Computed values

r2SCAN predicts that As3 Ga1 In5 P3 in Pmm2 has a lattice constant a of 4.188 Å, a lattice parameter b of 4.195 Å and a unit-cell edge length c of 17.83 Å.

PBEsol gives Fe1 Mn3 in I4/mmm (remark: doubtful) a lattice constant a of 3.489 Å, a unit-cell edge length c of 13.79 Å, a density of 8.732 g/cm3, a mean NN distance of 2.448 Å and a minimum atomic pair distance r_min of 2.447 Å.